Simulation summary

bare Cu(111), surface Cu atom (bonded to 9 Cu, and to 2 C of the adsorbate; 0.1 Å above the adsorbate-free surface's top heavy atom; one of 2 alike) beside intact adsorbed 3-hexyne, coverage 0.67 per nm²; r2SCAN on r2SCAN+rVV10 geometries; Cu Bader charge (ground state): 0.19 e; final-state partial charge on Cu from Bader analysis, including the charge of the core hole: 0.67 e